Computed values

We ran HSE06 (relaxed in HSE06) on O interstitial in amorphous In-Ga-O (In:Ga = 3:1) (at a site where it rests at charge 0 as a peroxide ion, with O bonded to In at 2.11 Å, In at 2.13 Å, and O bonded to In at 2.12 Å, Ga at 2.14 Å, Fermi level at the conduction band minimum, against ½O2) (remark: a learned potential made the glass; not checked against measurements, and a related check on crystals missed; one site in one model; includes a lasting rearrangement of the glass) and found that its formation energy (charge -1) is 0.47 eV and its formation energy (charge -2) is -0.57 eV.